Computed values

Compound  Space group  Functional  Result
AgZn2AlSO3  Cm  LDA  volume per atom 13.3 Å³ per atom
In2GaAl3Sb6  P31m  GW (G0W0@PBEsol)  calculated minimum direct energy gap 0.896 eV